{"formula": "amorphous Si3N4 with 4.3 NH2 and 4.3 NH per nm²", "case": "surface N atom (bonded to 3 Si, and to Hf of the adsorbate; 1.5 Å below the adsorbate-free surface's top heavy atom) beside intact adsorbed HfF4, coverage 0.86 per nm²", "xc": "PBEsol ΔSCF on r²SCAN+rVV10 geometries", "remark": "its lab check passed, but had no case like this; one small patch, and a learned potential made the glass; the surface is metastable, as it has a lower form", "EB(N 1s) (adsorbate-free surface E_vac = 0, calibrated to one experimental line) [eV]": 401.97, "N 1s BE shift from the substrate signal [eV]": 0.80}
{"formula": "gaseous nitrous oxide (N2O)", "case": "N atom (bonded to N and O), isolated-molecule calculation", "xc": "HSE06 ΔSCF on r²SCAN+rVV10 geometries", "N 1s core ionization energy (vacuum-level reference, calibrated using one measured peak) [eV]": 412.86, "ΔEB(N 1s) relative to N bound to 3 H in NH3(g) [eV]": 7.34}
{"formula": "Si(100)-(2×1):H,OH with one of each on every dimer and all OH along the same edge of the row", "case": "N atom (in C8H25N4Zr; bonded to H, 2 C and Zr; donating an H bond to O) of reacted Zr(NMe2)4 (turned into C8H25N4Zr (with H from the slab, on O)), adsorbed at a surface density of 0.85 × 10¹⁴ per cm²", "xc": "r²SCAN ΔSCF on r²SCAN+rVV10 geometries", "remark": "its lab check passed, but had no case like this; other products may be lower", "EB(N 1s) (adsorbate-free surface E_vac = 0, calibrated to one experimental line) [eV]": 404.29}
{"formula": "Ru(0001)-(2×2) with 0.25 ML of O in hcp sites", "case": "N atom (in FN; bonded to F, and to 3 Ru of the surface) of reacted NF3 (split into FN (on Ru) and 2 × F (on Ru)), adsorbed at a surface density of 0.99 × 10¹⁴ per cm²", "xc": "r²SCAN ΔSCF on r²SCAN+rVV10 geometries", "remark": "its lab check passed, but had no case like this; other products may be lower", "BE(N 1s) relative to the Fermi edge with single-line experimental calibration [eV]": 398.98}